| Compound | Space group | System | Theory | Remark | Result |
|---|---|---|---|---|---|
| lone Ti ad-atom on V(110) | - | - | RPBE | the same calculation in r2SCAN+rVV10 missed its lab check on barriers; the slab's magnetism may be an artefact | lowest-barrier direction's hop activation energy 0.077 eV; hopping barrier in the direction with the second-lowest diffusion barrier 0.119 eV |
| F_O in amorphous In-Ga-Zn-O (In:Ga:Zn = 2:3:1) | - | at an O site originally bonded to Ga at 1.87 Å, In at 2.12 Å, In at 2.14 Å | HISS | a learned potential made the glass; not checked against measurements; one site in one model | Fermi level, counted upwards from the conduction band minimum, at which the ion takes two electrons and parts into a neutral O vacancy and a distant ion (charge +1) 0.13 eV |
| cadmium-doped InAlP2 (P-4m2) containing 6.8×10²⁰ cm⁻³ of substitutional Cd_Al (6.25% of that sublattice) | - | ordered alloy, periodic array of neutral dopants, at the undoped r2SCAN lattice, no spin-orbit coupling | r2SCAN meta-GGA | not checked against measurements | energy of the conduction-band valley on the Γ→Z line at 0.21 of its length relative to the CB minimum, undoped host 0.133 eV; change on doping in the energy of the conduction valley at 0.21 of the way from Γ to Z relative to the band edge -0.016 eV; R electron valley energy relative to the conduction band bottom in the undoped host 0.264 eV; change in the R-point conduction valley energy measured from the band edge due to doping -0.029 eV |
| cubic lead telluride | Fm-3m | cleavage along the (111) plane, cut between atomic planes 1.89 Å apart, with Te outermost on one side and Pb on the other | r2SCAN meta-GGA | - | number of broken bonds per unit area 16.2 per nm²; longitudinal elastic constant normal to the plane 63 GPa |
| W | Pm-3n | A15 structure, in shear on (001) along [110], other stresses relaxed | GGA-PBEsol | - | τ_true(γ = 1.4%) 1.44 GPa; τ_true(γ = 3.5%) 3.62 GPa; τ_true(γ = 7%) 7.22 GPa; τ_true(γ = 10.5%) 10.7 GPa; τ_true(γ = 14%) 13.9 GPa; τ_true(γ = 17.5%) 16.8 GPa |
| CH3C adsorbates on θ-CuAl2(101) with Al/Cu termination | - | 1.41 nm² cell | rev-vdW-DF2 | - | electron work function at a surface coverage of 0.7 nm⁻² 4.48 eV; adsorbate Bader charge, averaged over the adlayer, at 0.7 adsorbates/nm² -1.92 e |
| 4H-SiC | P63mc | Ga on Si's site next to a vacancy of Si, on the hexagonal site of Si and the hexagonal site of Si, net spin 1 μB at charge 0 and 2 μB at charge -1, in a metastable form at charge -1 | r2SCAN meta-GGA | the same atoms are lower as another defect; may be a broken-symmetry spin state; the spin is unsure; the pair isn't bound at some charges; such barriers missed their lab check, and real ones can be far lower | classical hole trapping barrier from configuration-coordinate potential energy curves, defect charge -1 before capture 0.09 eV; non-radiative hole-capture barrier by Marcus theory, starting from charge state -1 0.06 eV |
| the reaction AlI* → Al* + I* on Al/Cu-terminated η2-CuAl(001) (axes b < c < a) | - | - | harmonic transition-state theory on optB88-vdW//rev-vdW-DF2 | the same calculation in rev-vdW-DF2 missed its lab check on barriers | log10(kf/s⁻¹) at 200 °C 10.7; log10(kf/s⁻¹) at 300 °C 11.0; log10(kf/s⁻¹) at 400 °C 11.2; log10 of the reverse rate constant in s⁻¹ at 300 °C, per site at unit coverages 9.5; log10 of the reaction probability per incident gas molecule at 300 °C 0.0 |